Calculated properties

K1 O6 Ta1 Ti2 [P4mm, #99], lattice parameters set to KSc2TaO6 values
functional: DFT-PBE
mean nearest-neighbor separation: 2.010 Å
first-shell ⟨d⟩ at the Ti site: 2.038 Å